Computed values

We ran r2SCAN meta-GGA on interstitial N in Zr5NbC6 in C2/m and found that its M_tot(host cell + one N atom) − M_tot(host cell) is 0.00 Bohr magnetons.
When a N interstitial (N(i)) in Al4 Sr1 in #139 is calculated with r2SCAN meta-GGA, the M_tot(host cell + one N atom) − M_tot(host cell) is 0.00 Bohr magnetons.
We ran r2SCAN meta-GGA on a N interstitial (N(i)) in Ir2 Si1 Y2 in #15 and found that its M_tot(host cell + one N atom) − M_tot(host cell) is 0.00 Bohr magnetons.
We ran r2SCAN meta-GGA on a N interstitial (N(i)) in Si3 Y4 Zn1 in #25 and found that its M_tot(host cell + one N atom) − M_tot(host cell) is 0.41 Bohr magnetons.
When a N interstitial (N(i)) in Gd3 O24 Y13 in #1 is calculated with r2SCAN meta-GGA, the M_tot(host cell + one N atom) − M_tot(host cell) is -1 Bohr magnetons.
We ran r2SCAN meta-GGA on a N interstitial (N(i)) in Gd2 O15 W4 in #14 and found that its M_tot(host cell + one N atom) − M_tot(host cell) is 1 Bohr magnetons.
We ran r2SCAN meta-GGA on interstitial N in monoclinic tridymite (SiO2) in Cc and found that its M_tot(host cell + one N atom) − M_tot(host cell) is 1 Bohr magnetons.